{"formula": "ZnInGeN3", "sg": "Pna21, orthorhombic", "xc": "r²SCAN", "formation energy [eV per atom]": -0.22}